DFT results

compound; system; functional; remark; out-of-plane IR intensity per cell [km/mol]
α-cristobalite SiO2(101) with a single-silanol density of 4.9 nm⁻²; band of the O-H stretch of OH bonded to Si (one mode per cell) at the reacting site before the step O-SiMe3* + MgCp2 → O-Mg(C5H5)* + Si(C5H5)Me3 (earlier: SiMe3(NMe2) binds at O-H and loses NMe2 as HNMe2), cell covering 1.6 square nanometres; r2SCAN+rVV10; not checked against measurements; 31